formula; case; theory; remark; isotropic ¹²⁵Te hyperfine coupling a [MHz]; anisotropic ¹²⁵Te hyperfine constant b (A∥ = a + 2b) [MHz]
gallium(III) arsenide (GaAs); defect pair of a Ga-on-As antisite defect and substitutional Te on the As site, charge 0, spin 1/2, about Cs symmetry, nucleus: Te with 4 Ga at 2.67 to 2.77 Å, part of the defect, 3.94 Å from the atom with the most spin; DD-PBE0 on HSE06 geometries; the isotropic part lacks core polarization; -158; -57.9